[r2SCAN+rVV10] amorphous HfF4, ligand transfer F* + SiCl3(CH3) → Cl* + SiFCl2(CH3), which hands Cl to a top Hf atom (originally bonded to 6 F), 1.39 nm² cell (remark: one site of one small amorphous model): Cl-Hf distance of the newly formed bond in the product = 2.32 Å
[rev-vdW-DF2] adsorbed CH3CH2OH on Ru(0001) with preadsorbed C2H5 at 4.9 per nm², A = 1.02 nm² (remark: this method missed its lab check on clean surfaces; the layer has a lower arrangement that the search missed; the search may have missed a lower arrangement of the layer): ΔE_ads (negative for stable adsorption) = -0.62 eV, ΔΔE_ads vs. clean surface (positive = weaker binding) = 0.21 eV
[PBEsol (partly with r2SCAN force constants) + T-matrix and Boltzmann transport] diamond-cubic Ge in Fd-3m, Te on Ge's site, neutral, 1e20 defects/cm³ (remark: the same calculation in r2SCAN missed its lab check; from a small supercell, whose images affect the defect strongly; the host's gap nearly or wholly closes in this functional; the force constants are rough): lattice thermal conductivity at 300 K with a boundary scattering length of 20 nm = 5.96 W/m·K, lattice thermal conductivity at 300 K with a boundary scattering length of 100 nm = 11.1 W/m·K, lattice thermal conductivity at 300 K with a boundary scattering length of 1000 nm = 18.8 W/m·K
[PBEsol ΔSCF on r2SCAN+rVV10 geometries] bare GaAs(110) surface, F atom (bonded to C; F-C 1.37 Å; one of 4 alike) of intact adsorbed hexafluorobutadiene, adsorbed at a surface density of 0.74 × 10¹⁴ per cm² (remark: not checked against measurements): core-level F 1s binding-energy shift relative to F bonded to C in gaseous C4F6, a mean over 4 such atoms = -2.64 eV
[HSE] H at an O vacancy near the interface of SiO2 with relaxed Si0.5Ge0.5(001), depth in a-SiO2 = 0.0 Å, relative to interface 1 (remark: one site in one model; not checked against measurements): H binding energy (positive if bound) relative to interstitial H 8.6 Å into Si0.5Ge0.5, Fermi level at the Si0.5Ge0.5 VBM = 0.45 eV, energy gained by moving H from an interstitial site 8.6 Å into Si0.5Ge0.5 to the bound site, EF at the gap centre of Si0.5Ge0.5 = 0.43 eV, binding energy of H (positive for bound) referenced to the H interstitial 8.6 Å deep in Si0.5Ge0.5, EF at the conduction-band minimum of Si0.5Ge0.5 = 0.43 eV
[rev-vdW-DF2] the reaction Ru(C6H6)* → Ru(cyclo[CCHCHCHCHCH])* + H* on Ru/Si-terminated CsCl-type RuSi(110) precovered with 14.4 Si per nm², 0.97 nm² cell (remark: the surface itself rearranges; the barrier may be too low, as DFT didn't follow the whole path): dTS(C-H), breaking bond = 1.73 Å, imaginary frequency of the transition state (magnitude, rigid slab) = 578 cm⁻¹, net Bader charge of the adsorbate at the transition state = -1.09 e, zero-point energy correction to the forward activation energy = -0.16 eV
[ωB97M-V/SMD//B3LYP-D4] Ge-O bond breaking by acid hydrolysis (H3O⁺, aqueous) in the Ge(OH)3-OGe(OH)3 cluster model of GeO2, 1 M etchant, 6 more waters treated explicitly, associative channel (remark: this method missed its lab check; probably too high, as the hydronium must stay beside the bond): G(INT3, adduct) − G(separated reactants) at 25 °C = 38.4 kJ mol⁻¹, TS4 Gibbs energy ΔG referenced to the separate reactants at 25 °C (Ge–O bond rupture) = 39.0 kJ mol⁻¹, Gibbs free energy change from the separated reactants to the product complex at 25 °C = 20.3 kJ mol⁻¹
[r2SCAN molecular dynamics] magnesium oxide in Fm-3m, #225, magnesium recoil atom, PKA bonded to 6 O, 184-atom supercell, 0 K, recoil along [-1 0.09 0.76], 37° from the direction to a bonded neighbor, impact parameter 0.5 Å relative to the Mg atom 2.9 Å ahead: peak kinetic energy of any non-PKA atom (11.9 eV recoil) = 2.0 eV, peak kinetic energy of any non-PKA atom (17.2 eV recoil) = 3.8 eV, peak kinetic energy of any non-PKA atom (20.6 eV recoil) = 5.4 eV, peak kinetic energy of any non-PKA atom (24.8 eV recoil) = 7.7 eV, peak kinetic energy of any non-PKA atom (29.7 eV recoil) = 10.8 eV, peak kinetic energy of any non-PKA atom (35.7 eV recoil) = 15.0 eV
[r2SCAN+rVV10] dimerized Si(100)-(2×1) slab with one Si–NH2 and one Si–H bond per dimer (all Si–NH2 on the same side of the row), band of the Hf-N stretch of N bonded to two C and Hf (mixed with the motion of the slab's own bonds; the lower in wavenumber of 2 such; one mode per cell) at the reacting site after the step N-H* + Hf(NEtMe)4 → N-Hf(NEtMe)3* + HNEtMe, simulation cell of 1.2 nm² (remark: the product may have lower forms): d_avg of the bonds involved in the stretching mode = 2.069 Å, bond-projected interatomic force constant in Cartesian coordinates = 14.5 eV/Å²
[r2SCAN on r2SCAN+rVV10 geometries] hydroxylated hexagonal La2O3(0001) (10.0 OH/nm²), surface O atom (bonded to H and 2 La, and to C of the adsorbate; 0.3 Å above the adsorbate-free surface's top heavy atom) beside intact adsorbed acetic acid, adsorbed at a surface density of 0.83 × 10¹⁴ per cm² (remark: one of several forms of this termination; the surface is metastable, as it has a lower form; at best metastable, as a reacted form is lower; a bond of the surface opens; a little less sure, as it converged slowly): Bader charge on O in the core-hole state, including the charge of the hole = -0.74 e
[r2SCAN on HSE06 geometries] α-alumina in R-3c, #167, Ru_Al, charge +1, spin 1, about C1 symmetry, nucleus: O with 3 Al at 1.86 to 2.02 Å and 1 Ru at 1.95 Å, 1.95 Å from the atom with the most spin: Voronoi spin population of the atom = 0.091 electrons
[HSE] luzonite-type Ga0.75Al0.25As, Na_i, atomically ordered alloy (remark: a lower state may be missing; this method missed its lab check): highest stable charge state = 1 e, lowest stable charge state = 0.00 e
[DFT-LDA] perovskite BaTiO3 with 1 Ba replaced by Ca and 1 Ti by Hf in a supercell of 8 formula units, stress-free crystal modeled by one SQS with R3m symmetry, pseudocubic lattice constants a ≤ b ≤ c (remark: the same calculation in PBEsol on the r2SCAN+rVV10 structure missed its lab check): optical relative permittivity parallel to a = 5.86, ε∞ (E ∥ b) = 5.86, ε∞ (E ∥ c) = 5.86
[r2SCAN+rVV10] 6L WSe2 (AbA BcB AbA BcB CaC BcB), anion positions in capital letters, lowest atomic plane first: interlayer spacing between layers 1 and 2 from the bottom (nearest atomic planes) = 3.274 Å, interlayer spacing between layers 2 and 3 from the bottom (nearest atomic planes) = 3.264 Å, interlayer spacing between layers 3 and 4 from the bottom (nearest atomic planes) = 3.265 Å, interlayer spacing between layers 4 and 5 from the bottom (nearest atomic planes) = 3.265 Å, interlayer spacing between layers 5 and 6 from the bottom (nearest atomic planes) = 3.274 Å
[ωB97M-V/C-PCM//B3LYP-D4] reaction of HF with Ge(OH)–OGeOH (model compound for GeO) that cleaves the Ge–O linkage in aqueous solution, 1 M etchant, 3 more waters treated explicitly, associative channel (remark: this method missed its lab check): Gibbs free energy change from the separated reactants to the product complex at 25 °C = -24.7 kJ mol⁻¹
[r2SCAN with HSE06 band edges] ordered Hf0.5Zr0.5O2 in Cmmm, #65, Ce_Zr (remark: less sure for a partly filled d or f shell; the host's gap may be too narrow; not checked against measurements): acceptor level (0/1-) above Ev = 3.58 eV, acceptor level (0/1-) below Ec = 1.71 eV
[HSE06 on r2SCAN+rVV10 geometries] tetragonal P42/nmc ZrO2 with La substituting 12.5% of the cation sites and charge-compensating vacancies on 3.12% of the O sites, polar-phase (111) in-plane lattice, ε∥ = 0%, this phase in its lowest-energy epitaxial orientation, single quasirandom Zr28La4O62 supercell (remark: the same calculation in r2SCAN+rVV10 missed its lab check; the polar phase is strongly distorted): total energy difference with respect to the Pca2_1 ferroelectric film = -22.2 meV per formula unit
[ωB97X-D3(BJ)] gas-phase protolysis W((CH3)3CN)2(N(CH3)2)2 + HI → W((CH3)3CN)2(N(CH3)2)I + HN(CH3)2: r(W–I) for the bond formed in the first product = 2.64 Å, Mayer bond order (MBO) of the newly formed W–I bond in the first product = 0.97, net atomic charge of W in the first product by Hirshfeld partitioning = 0.55 e, r(H–N) for the bond formed in the second product = 1.01 Å, H-N Mayer BO (bond formed, product 2) = 0.98
[RPBE//rev-vdW-DF2] adsorbed IrF6 on Ir(111) with preadsorbed CO at 5.8 per nm², A = 1.03 nm² (remark: the same calculation in rev-vdW-DF2 missed its lab check on clean surfaces): ΔE_ads (negative for stable adsorption) = -0.24 eV
[PBEsol with a finer k-mesh on r2SCAN+rVV10 geometries] a shorted capacitor of polar (Pca21) Hf0.5Zr0.5O2 (111) between Ir(111) electrodes, 6 cation planes thick, ordered alloy, fcc Ir strained to fit the film, abrupt single-domain model, polarization counted from cubic fluorite, with 1/2 O added for each outermost cation at its top interface (remark: not checked against measurements): energy difference between polarization states (up minus down) = -0.54 J m⁻²
[RPBE on r2SCAN geometries] bare Mo(110) slab, one impact of a neutral 50 eV Ar atom, normal incidence, aimed 0.1 Å from the topmost Mo atom, impact parameters 0.10 Å to top-layer Mo and 1.47 Å to Mo lying 2.1 Å below the top, slab temperature 0 K (remark: not checked against measurements; not converged with the k-mesh; one trajectory, not a mean): ΔE from the pre-impact slab and free projectile to the relaxed slab and everything that left it, at rest = 2.80 eV
[HSE] ordered AlSb0.5As0.5 in P-4m2, #115, N_Sb, atomically ordered alloy: sole stable charge state = 0.00 e
[ωB97M-V/SMD//B3LYP-D4] Si-N bond breaking in silicon nitride (modeled by the cluster Si(NHSiH3)2(OH)-NHSiH3) by an aqueous etchant of HF plus HCl, explicit solvation by 3 extra waters, 1 molar etchant in preassociated form, associative channel (remark: this method missed its lab check): electronic energy of the second reaction intermediate (adduct) measured from the reactants at infinite separation = -103.6 kJ mol⁻¹, ΔE(IM3, adduct) relative to separated reactants = -123.5 kJ mol⁻¹
[r²SCAN] tungsten carbide in P-6m2, #187, vacancy-assisted Rh migration, on the W sublattice, in a pair with one W vacancy (remark: this method missed its lab check): extrinsic diffusion activation energy (fixed vacancy concentration) = 3.32 eV
[r²SCAN] O vacancy close to the interface between Al2O3 and the cation-terminated (001) surface of In0.5Ga0.5As, 1.0 Å into the amorphous Al2O3 from interface 1, the upper cation-terminated (001) face of In0.5Ga0.5As against Al2O3, total charge 0, reaction: the O vacancy + H2 → 2 H on its cations (remark: one path at one site in one model; not checked against measurements): forward barrier height = 0.30 eV, reverse barrier = 1.70 eV, reaction energy ΔEr (EFS − EIS) = -1.40 eV
[PBEsol ΔSCF on HSE06 geometries] Al2O3 film on the Ge(001) substrate, O atom (bonded to 2 Al at 1.88 to 1.93 Å and 1 Ge at 1.89 Å; 3.4 Å from the defect's centre; 1.2 Å into the amorphous Al2O3 from the interface) at a Ge dangling bond (backed by three Ge) with N in place of the Ge (charge 0; 1.1 Å into the Ge from the interface) in a stack (remark: atoms' shifts narrowly missed their lab check; one small model of the interface): ΔEB(O 1s) relative to the same atom in the defect-free system = -0.20 eV, initial-state component of the O 1s CLS vs. the same atom in the defect-free cell = -0.12 eV, screening part of the defect-induced O 1s core-level shift (same atom, with vs. without the defect) = -0.08 eV
[RPBE//rev-vdW-DF2] elementary step Co(Me-amd)(ads) + O(ads) → Co(ads) + CH3NC(CH3)(O)NCH3(ads) on Co(0001), Me-amd: N,N'-dimethylacetamidinate (remark: this method puts whole depositions too far uphill): reaction energy relative to isolated adsorbed species, without coadsorbate interactions = 1.48 eV
[r2SCAN+rVV10] Q³ α-cristobalite SiO2(101) surface (4.9 SiOH nm⁻²), band of the antisymmetric deformation of CH3 bonded to C (12 modes per cell) at the reacting site after the step O-H* + Hf(OiPr)4 → O-Hf(OiPr)3* + iPrOH, simulation cell of 1.6 nm² (remark: such values missed their lab check in r2SCAN+rVV10; the product may have lower forms): harmonic vibrational frequency of the band's lowest mode = 1462 cm⁻¹, highest harmonic normal-mode frequency within the band = 1496 cm⁻¹
[HSE06 (relaxed in HSE06)] an O vacancy in amorphous In-Ga-Zn oxide (In:Ga:Zn = 5:1:3), 168-atom sample no. 2, Fermi level at the conduction band minimum, against ½O2 (remark: a learned potential made the glass; not checked against measurements): ΔEf of the most stable configuration among the sites, q = +2 = 1.20 eV
[r2SCAN+rVV10 with HSE06 band edges] rhombohedral bismuth telluride, Mg_i, best-case growth conditions for incorporation, μ_Mg = -1.61 eV with the elemental standard state as zero (remark: a lower state may be missing; not checked against measurements): E_f(q = +2, EF = E_VBM) = -0.35 eV, energy of defect formation with the Fermi level at the gap centre = 0.49 eV
[HSE06 on r2SCAN geometries] a-In-Ga-O (cation ratio In:Ga = 1:2), O atom (bonded to 3 Ga; 2.86 Å from the defect) at an O vacancy (charge +2; the missing O was bonded to 2 Ga; nearest metals Ga at 2.2 Å, Ga at 2.7 Å, Ga at 2.9 Å, In at 3.4 Å and In at 3.5 Å) (remark: such values missed their lab check; a learned potential made the glass): electric quadrupole coupling constant C_Q of the O-17 nucleus = 6.51 MHz
[HSE06 on r2SCAN geometries] a-Ga-Zn-O (cation ratio Ga:Zn = 1:2), O atom (neighbours Ga at 1.95 Å (which has 3 O), Zn at 1.97 Å (4 O), Zn at 1.99 Å (4 O), Zn at 2.03 Å (3 O); 2.3 Å from the defect) at an O vacancy with one H 2.1 Å away (charge 0; as H on metal; the missing O was bonded to 1 Ga and 3 Zn; the metals nearest to the vacant site are Ga at 1.7 Å, Zn at 2.1 Å, Zn at 2.4 Å, Zn at 2.4 Å and Zn at 3.3 Å) (remark: not checked against measurements; a learned potential made the glass; it may ionize in a larger cell; this form is never the stable one in HSE06): isotropic component of the ¹⁷O hyperfine tensor = -105 MHz, principal ¹⁷O hyperfine coupling constant of smallest magnitude = -95.0 MHz, oxygen-17 principal hyperfine parameter A of intermediate magnitude = -95.0 MHz, ¹⁷O hyperfine tensor eigenvalue of greatest magnitude = -124 MHz